Computed values

HSE03 gives stannous oxide (space group F-43m) a calculated Eg of 0.00 eV. As measured, SnO (P4/nmm) has a band gap of 0.7 eV. HSE06@PBE predicts that sodium antimonite (space group P4mm) (+2% biaxial strain in (110), no Poisson relaxation) has a calculated Eg of 1.59 eV. r2SCAN gives HfTaSi (space group Amm2) (+3% uniaxial strain along [010]) a calculated Eg of 0.00 eV. HSE06@PBE gives BaZnSeTe (space group R3m) a calculated Eg of 1.73 eV. r2SCAN gives zinc metasilicate (space group R32) ((0001) plane strained biaxially by +2%) a calculated Eg of 3.65 eV. LDA predicts that InGa2AlP4 (space group Amm2) (-3% biaxial strain in the (100) plane, other dimensions held) has a calculated Eg of 1.08 eV. HSE06@PBE predicts that a freestanding sheet of germanium monoselenide (biaxially strained in plane by -2%) (remark: doubtful: the k-points may have missed a band edge, or a crossing of bands) has a calculated Eg of 0.99 eV. PBE+D3(BJ) gives Mg2AsCl (space group R3m) (remark: doubtful: so small a gap may close between the k-points) a calculated Eg of 0.06 eV.